Computed values

| Formula | Symmetry | Method | Result |
|---|---|---|---|
| monoclinic Co4Pt | No. 11 | r²SCAN+rVV10 | ΔEf -0.06 eV per atom |
| monoclinic Mn2NbS6 | No. 12 | HSE06 hybrid DFT | calculated band gap Eg 0.00 eV |